{"compound": "Ce2Te7O17Cl2", "space_group": "P2/c", "method": "r²SCAN", "electrons per atom (filled shells, Ce 5d)": 1.4, "band centre from the valence band top (filled shells, Ce 5d) [eV]": -3.31, "electrons per atom (filled shells, Ce 4f)": 0.9, "band centre from the valence band top (filled shells, Ce 4f) [eV]": -1.85, "electrons per atom (filled shells, Te 5s)": 1.4, "band centre from the valence band top (filled shells, Te 5s) [eV]": -8.20}
{"compound": "Ga3In9Bi4S24", "space_group": "Pm", "method": "r2SCAN+rVV10", "electrons per atom (filled shells, Ga 4s)": 1.0, "band centre from the valence band top (filled shells, Ga 4s) [eV]": -7.05, "electrons per atom (filled shells, Ga 4p)": 1.6, "electrons per atom (filled shells, S 3p)": 4.6, "band centre from the valence band top (filled shells, S 3p) [eV]": -2.05}
{"compound": "NbCo3Ba4O12", "space_group": "P1", "method": "r2SCAN+U", "electrons per atom (filled shells, O 2p)": 5.1, "band centre from the valence band top (filled shells, O 2p) [eV]": -2.43}
{"compound": "BaTeF6", "space_group": "C2/m", "method": "r²SCAN", "electrons per atom (filled shells, Ba 5p)": 5.9, "band centre from the valence band top (filled shells, Ba 5p) [eV]": -10.76, "electrons per atom (filled shells, Te 5s)": 1.8, "band centre from the valence band top (filled shells, Te 5s) [eV]": -7.72, "electrons per atom (filled shells, Te 5p)": 1.3, "band centre from the valence band top (filled shells, Te 5p) [eV]": -5.96}
{"compound": "Ga4GeS7", "space_group": "Pc", "method": "r²SCAN", "electrons per atom (filled shells, S 3p)": 4.5, "band centre from the valence band top (filled shells, S 3p) [eV]": -2.47}
{"compound": "BaGeTe3", "space_group": "C2/m", "method": "r2SCAN+rVV10", "electrons per atom (filled shells, Ba 5p)": 6.0, "band centre from the valence band top (filled shells, Ba 5p) [eV]": -13.44, "electrons per atom (filled shells, Ge 4s)": 1.4, "band centre from the valence band top (filled shells, Ge 4s) [eV]": -9.31, "electrons per atom (filled shells, Ge 4p)": 2.5, "electrons per atom (filled shells, Te 5s)": 1.8}
{"compound": "LuFrSe2", "space_group": "R-3m", "method": "r2SCAN+rVV10", "electrons per atom (filled shells, Lu 5d)": 1.8, "electrons per atom (filled shells, Lu 4f)": 14, "band centre from the valence band top (filled shells, Lu 4f) [eV]": -4.15, "electrons per atom (filled shells, Se 4p)": 4.9, "band centre from the valence band top (filled shells, Se 4p) [eV]": -1.68}
{"compound": "GaBa2Ge", "space_group": "P21/m", "method": "r²SCAN", "electrons per atom (filled shells, Ge 4s)": 1.6, "band centre from the Fermi level (filled shells, Ge 4s) [eV]": -7.75, "electrons per atom (filled shells, Ge 4p)": 3.7, "band centre from the Fermi level (filled shells, Ge 4p) [eV]": -1.58}
{"compound": "Bi2PtHf6", "space_group": "P-62m", "method": "r²SCAN", "electrons per atom (filled shells, Bi 6p)": 3.5, "band centre from the Fermi level (filled shells, Bi 6p) [eV]": -3.97}
{"compound": "Pd2Fe2Hf3As4", "space_group": "Pm", "method": "r²SCAN", "electrons per atom (filled shells, As 4s)": 1.5, "band centre from the Fermi level (filled shells, As 4s) [eV]": -12.19, "electrons per atom (filled shells, As 4p)": 3.8, "band centre from the Fermi level (filled shells, As 4p) [eV]": -4.30}
{"compound": "Pt4Pd8Y", "space_group": "I4/mmm", "method": "r²SCAN", "electrons per atom (filled shells, Y 4d)": 1.7, "band centre from the Fermi level (filled shells, Y 4d) [eV]": -2.85, "electrons per atom (filled shells, Pd 4d)": 9.3, "band centre from the Fermi level (filled shells, Pd 4d) [eV]": -2.50, "electrons per atom (filled shells, Pt 5d)": 8.9, "band centre from the Fermi level (filled shells, Pt 5d) [eV]": -3.41}
{"compound": "Re6La4O19", "space_group": "I23", "method": "r²SCAN", "electrons per atom (filled shells, O 2p)": 4.8, "band centre from the Fermi level (filled shells, O 2p) [eV]": -5.29}
{"compound": "VCoMg14O16", "space_group": "P4/mmm", "method": "r2SCAN+U", "electrons per atom (filled shells, Co 3d)": 7.2, "band centre from the valence band top (filled shells, Co 3d) [eV]": -4.60, "electrons per atom (filled shells, V 3d)": 3.6, "band centre from the valence band top (filled shells, V 3d) [eV]": -1.09, "electrons per atom (filled shells, O 2p)": 5.5, "band centre from the valence band top (filled shells, O 2p) [eV]": -4.98}
{"compound": "FeVO4·H2O", "space_group": "P-1", "method": "r2SCAN+U", "electrons per atom (filled shells, H 1s)": 0.3, "band centre from the valence band top (filled shells, H 1s) [eV]": -7.17}
{"compound": "Rb3K(O2)4", "space_group": "I-42m", "method": "r²SCAN", "electrons per atom (filled shells, Rb 4p)": 6.0, "band centre from the valence band top (filled shells, Rb 4p) [eV]": -10.57, "electrons per atom (filled shells, K 3p)": 6.0, "band centre from the valence band top (filled shells, K 3p) [eV]": -13.74, "electrons per atom (filled shells, O 2p)": 4.3, "band centre from the valence band top (filled shells, O 2p) [eV]": -4.34}
{"compound": "Au3RhLa6", "space_group": "P21/c", "method": "r²SCAN", "electrons per atom (filled shells, Au 5d)": 9.5, "band centre from the Fermi level (filled shells, Au 5d) [eV]": -5.11}
{"compound": "tavorite-type LiCrPO4F", "method": "r2SCAN+U", "electrons per atom (filled shells, F 2p)": 5.6, "band centre from the valence band top (filled shells, F 2p) [eV]": -5.41}
{"compound": "PuU3Tl4Se8", "space_group": "R-3m", "method": "r2SCAN+rVV10", "electrons per atom (filled shells, Pu 6d)": 2.0, "electrons per atom (filled shells, Pu 5f)": 5.4, "band centre from the Fermi level (filled shells, Pu 5f) [eV]": -1.17, "electrons per atom (filled shells, Se 4p)": 4.4, "band centre from the Fermi level (filled shells, Se 4p) [eV]": -3.56}
{"compound": "Ga2Eu3", "space_group": "C2/c", "method": "r²SCAN", "electrons per atom (filled shells, Eu 5d)": 1.5, "band centre from the Fermi level (filled shells, Eu 5d) [eV]": -1.70, "electrons per atom (filled shells, Eu 4f)": 6.8, "band centre from the Fermi level (filled shells, Eu 4f) [eV]": -0.46, "electrons per atom (filled shells, Ga 4s)": 1.1, "band centre from the Fermi level (filled shells, Ga 4s) [eV]": -5.91}
{"compound": "YbEuH2Br2", "space_group": "P4mm", "method": "r²SCAN", "electrons per atom (filled shells, Eu 5d)": 1.2, "band centre from the valence band top (filled shells, Eu 5d) [eV]": -5.14, "electrons per atom (filled shells, Eu 4f)": 6.9, "band centre from the valence band top (filled shells, Eu 4f) [eV]": -0.52, "electrons per atom (filled shells, Yb 5d)": 1.2, "band centre from the valence band top (filled shells, Yb 5d) [eV]": -5.19}
{"compound": "Al3RuBa", "space_group": "Pm-3m", "method": "r²SCAN", "electrons per atom (filled shells, Ba 5p)": 5.9, "band centre from the Fermi level (filled shells, Ba 5p) [eV]": -13.83, "electrons per atom (filled shells, Ru 4d)": 7.7, "band centre from the Fermi level (filled shells, Ru 4d) [eV]": -3.12, "electrons per atom (filled shells, Al 3p)": 2.1, "band centre from the Fermi level (filled shells, Al 3p) [eV]": -2.80}
{"compound": "Mg3Cd(CO3)4", "space_group": "R32", "method": "r²SCAN", "electrons per atom (filled shells, Cd 4d)": 10, "band centre from the valence band top (filled shells, Cd 4d) [eV]": -6.51, "electrons per atom (filled shells, C 2p)": 1.4, "band centre from the valence band top (filled shells, C 2p) [eV]": -6.09, "electrons per atom (filled shells, O 2p)": 4.9, "band centre from the valence band top (filled shells, O 2p) [eV]": -3.26}
{"compound": "SnPb3Sr2Se6", "space_group": "C2/m", "method": "r2SCAN+rVV10", "electrons per atom (filled shells, Se 4p)": 4.9, "band centre from the valence band top (filled shells, Se 4p) [eV]": -2.42}
{"compound": "Sn3Au4CuSr2", "space_group": "P-4m2", "method": "r²SCAN", "electrons per atom (filled shells, Sn 5p)": 3.3, "band centre from the Fermi level (filled shells, Sn 5p) [eV]": -2.95}